DFT results

| compound | system | functional | remark | harmonic wavenumber [1/cm] | harmonic frequency of the deuterated isotopologue (D replacing H) [1/cm] |
|---|---|---|---|---|---|
| hydroxylated α-cristobalite SiO2(101) (single silanols, 4.9 OH/nm²) | band of the O-H stretch of hydrogen-bonded OH bonded to Si (the 3rd highest in wavenumber of 4 such; one mode per cell) at the reacting site before the step Si-O-H* + HfCl4 → Si-O-HfCl3* + HCl (earlier: SiCl4 binds at O-H and loses Cl as HCl, then H2O replaces the grafted group's Cl with OH, releasing HCl (three times)), cell area 1.6 nm² | r2SCAN+rVV10 | such values missed their lab check in r2SCAN+rVV10 | 3493 | 2544 |